Computed values

With optB88-vdW//r2SCAN+rVV10, we obtain for an inhibitor layer of butanethiol (bound by BuSH → C4H9S* + ½ H2) on bare Cu(100) (1.01 nm² cell) (remark: r2SCAN+rVV10 missed its lab check on layers' densities and losses) an areal density at saturation (limit: no sites left, or further molecules bound more than 1.3 eV less strongly than the first) of 5.9 molecules per nm².

Calculations on the reaction [C6H5N]H* + Ru(EtCp)2 → [C6H5N]Ru(EtCp)* + EtCpH (Ru(EtCp)2 = bis(ethylcyclopentadienyl)ruthenium) at a full inhibitor layer of aniline (bound by aniline + OH* → C6H6N* + H2O; 2.7 per nm²), less one molecule per cell, on amorphous MoO₃ with an OH density of 4.1 nm⁻², as a model of native Mo oxide (lateral cell area 1.46 nm², under 10 Pa of gas) with transition-state theory on r2SCAN+rVV10 (remark: not checked against measurements; one patch of a glass that a learned potential made; other bonds change too; with estimated vibrations) yield a log10 of the net rate per site in s⁻¹ at 150 °C, ignoring competing reactions of -17.7, a log10 of the net rate per site in s⁻¹ at 250 °C, ignoring competing reactions of -14.6 and a log10 of the net rate per site in s⁻¹ at 350 °C, ignoring competing reactions of -12.5.

With rev-vdW-DF2//r2SCAN+rVV10, we obtain for H2 adsorbed on a full inhibitor layer of bis(dimethylamino)dimethylsilane (bound by SiMe2(NMe2)2 + H* → SiC4H12N* + C2H7N; 1.9 per nm²) on amorphous RuO₂ film on Ru(0001) bearing 3.8 OH/nm² (model of the native oxide on Ru) (surface cell area 1.57 nm²) (remark: r2SCAN+rVV10 missed its lab check on layers' densities and losses; its electronic state is in doubt; one patch of a glass that a learned potential made; the reference surface relaxed to a lower form) an E_ads of the molecule (negative = bound) of -0.06 eV.

Calculations on the reaction O-[C3H9Si]* + SiH(NMe2)3 → O-SiH(NMe2)2* + [C3H9Si]NMe2 (SiH(NMe2)3 = tris(dimethylamino)silane) at a full inhibitor layer of (dimethylamino)trimethylsilane (bound by SiMe3(NMe2) + H* → SiC3H9* + C2H7N; 0.7 per nm²) on SiOCH, modeled as methylated amorphous SiO₂ with 2.8 Si-CH₃ and 1.4 OH per nm² (surface cell area 1.45 nm²) with optB88-vdW//r2SCAN+rVV10 (remark: not checked against measurements; one patch of a glass that a learned potential made; the slab may have a lower form) yield a ΔE_r for forming the adsorbed products from the non-interacting reactants of -0.61 eV and an overall reaction energy, separated reactants to separated products of -0.14 eV.

With optB88-vdW//r2SCAN+rVV10, we obtain for the reaction Ru(tmm)(CO)3 → Ru(tmm)(CO)2* + CO (Ru(tmm)(CO)3 = tricarbonyl(trimethylenemethane)ruthenium) at a full inhibitor layer of ethanol (bound by EtOH + OH* → C2H5O* + H2O; 5.7 per nm²), less one molecule per cell, on OH-covered wurtzite CoO(0001) (5.7 bridging OH/nm²) as a model for the native oxide on Co (surface cell area 1.40 nm²) (remark: not checked against measurements; from a constrained structure, not a true saddle; this method nearly closes the oxide's gap) an E_TS relative to the separated reactants of 1.95 eV, a surface reaction barrier starting from the adsorbed state of 2.44 eV and an E_TS(inhibited) − E_TS(uninhibited), each at its best site of 1.32 eV.

With HSE06-D3(BJ)//r2SCAN+rVV10, we obtain for the reaction O-H* + HfCl4 → O-HfCl3* + HCl at a full inhibitor layer of FC6H4NH2 (bound by FC6H4NH2 + OH* → C6H5NF* + H2O; 3.3 per nm²), less one molecule per cell, on OH-terminated amorphous HfO₂ (6.7 OH nm⁻²) (surface cell area 1.19 nm²) (remark: not checked against measurements; one patch of a glass that a learned potential made) an E_TS relative to the separated reactants of -1.22 eV, a surface reaction barrier starting from the adsorbed state of 1.80 eV, an E_TS(inhibited) − E_TS(uninhibited), each at its best site of 0.54 eV, a ΔE_r for forming the adsorbed products from the non-interacting reactants of -1.56 eV and an overall reaction energy, separated reactants to separated products of -1.48 eV.

Calculations on bis(ethylcyclopentadienyl)ruthenium adsorbed on a full inhibitor layer of 1-octanethiol (bound by OctSH → C8H17S* + ½ H2; 5.6 per nm²), less one molecule per cell, on bare TiN(100) surface (lateral cell area 1.78 nm², under 10 Pa of gas) with transition-state theory on rev-vdW-DF2//r2SCAN+rVV10 (remark: not checked against measurements; the reference layer relaxed to a lower form; with estimated vibrations) yield a log10(θ) at adsorption-desorption equilibrium for the intact molecule, 250 °C, reactions ignored of -10.2.

Calculations on the reaction PH2(tBu) → PH(tBu)* + H* (PH2(tBu) = (tert-butyl)phosphine) on H-passivated Ge(100)-2×1 with each dimer atom bonded to one H (surface cell area 1.28 nm²) with HSE06-D3(BJ)//r2SCAN+rVV10 (remark: not checked against measurements) yield a ΔE_r for forming the adsorbed products from the non-interacting reactants of -0.51 eV.

Calculations on bis(ethylcyclopentadienyl)ruthenium adsorbed on a full inhibitor layer of 1-hexene (bound by BuCHCH2 → C6H11* + ½ H2; 4.4 per nm²), less one molecule per cell, on pristine Ru(0001) (lateral cell area 1.57 nm², under 10 Pa of gas) with transition-state theory on r2SCAN+rVV10 (remark: not checked against measurements; with estimated vibrations) yield a log10(θ) at adsorption-desorption equilibrium for the intact molecule, 250 °C, reactions ignored of -5.6.

Calculations on the reaction MoCl5 → MoCl4* + Cl* at a full inhibitor layer of 1,2-ethanedithiol (bound by ethanedithiol → C2H5S2* + ½ H2; 3.4 per nm²), less one molecule per cell, on pristine W(110) (lateral cell area 1.48 nm², under 10 Pa of gas) with transition-state theory on rev-vdW-DF2//r2SCAN+rVV10 (remark: not checked against measurements; an unconfirmed saddle; other bonds change too; the inhibitors move aside, over an unknown barrier; the product can fall back, so it assumes a further step that takes 1 s; with estimated vibrations) yield a log10 of the net rate per site in s⁻¹ at 250 °C, ignoring competing reactions of 3.6, a log10 of the net rate per site in s⁻¹ at 400 °C, ignoring competing reactions of 3.0 and a log10 of the net rate per site in s⁻¹ at 550 °C, ignoring competing reactions of 2.7.

Calculations on MoCl5 adsorbed on a full inhibitor layer of butanethiol (bound by BuSH + NH2* → C4H9S* + NH3; 3.4 per nm²), less one molecule per cell, on 2×1 reconstruction of Si(100) with one NH₂ and one H coadsorbed on each dimer and NH₂ at the same end of every dimer in a row (surface cell area 1.18 nm²) with r2SCAN+rVV10 yield a closest Mo···S contact, Mo of the molecule to S of an inhibitor of 2.64 Å and an elevation of the precursor's Mo above the highest non-hydrogen atom of the undisturbed layer of -1.0 Å.

Calculations on the reaction [O]* + Mo(CO)6 → [O]Mo(CO)5* + CO at a full inhibitor layer of acetic acid (bound by AcOH → C2H3O* + O* + ½ H2; 3.9 per nm²) on pristine Mo(110) (surface cell area 1.54 nm²) with rev-vdW-DF2//r2SCAN+rVV10 (remark: not checked against measurements; the top may be a constrained point on the way into the layer) yield an E_TS relative to the separated reactants of 0.72 eV.

Calculations on the reaction Mo(cht)(CO)3 → C10H7MoO3* + H* (by C-H scission; Mo(cht)(CO)3 = tricarbonyl(cycloheptatriene)molybdenum) on amorphous WO₃, OH coverage 4.1 nm⁻² (native WOx model) (surface cell area 1.46 nm²) with rev-vdW-DF2//r2SCAN+rVV10 (remark: not checked against measurements; one patch of a glass that a learned potential made) yield a ΔE_r for forming the adsorbed products from the non-interacting reactants of 0.34 eV.

With optB88-vdW//r2SCAN+rVV10, we obtain for the reaction [C5H7O2]* + TiCl4 → Cl* + [C5H7O2]TiCl3* at a full inhibitor layer of acetylacetone (enol) (bound by Hacac + OH* → C5H7O2* + H2O; 2.0 per nm²), less one molecule per cell, on OH-terminated amorphous TiO₂ (4.1 OH nm⁻²) (surface cell area 1.46 nm²) (remark: not checked against measurements; from a constrained structure, not a true saddle; one patch of a glass that a learned potential made) an E_TS relative to the separated reactants of -0.34 eV and a surface reaction barrier starting from the adsorbed state of 0.62 eV.

Calculations on the reaction HfCl4 → HfCl3* + Cl* at a full inhibitor layer of butanethiol (bound by BuSH + OH* → C4H9S* + H2O; 5.5 per nm²) on wurtzite-phase ZnO(0001) hydroxylated to a coverage of 5.6 bridge-bonded OH per nm² (surface cell area 1.44 nm²) with rev-vdW-DF2//r2SCAN+rVV10 (remark: not checked against measurements; in the adsorbed product the ligand only bridges to the surface; other bonds change too; the polar slab has an unscreened field) yield a ΔE_r for forming the adsorbed products from the non-interacting reactants of 1.98 eV.

With transition-state theory on r2SCAN+rVV10, we obtain for the reaction O-H* + MoO2Cl2 → O-MoO2Cl* + HCl on GaN(0001) with 3/4 ML OH and 1/4 ML H₂O on the top-layer Ga atoms (lateral cell area 1.05 nm², under 10 Pa of gas) (remark: this method missed its lab check on sticking probabilities; a lower path may exist; other bonds change too; the polar slab has an unscreened field; the slab has a lower form) a base-10 logarithm of the reverse rate coefficient in s⁻¹ at 250 °C of 10.6 and a log10 of the fraction of impinging molecules that react at 250 °C of -1.3.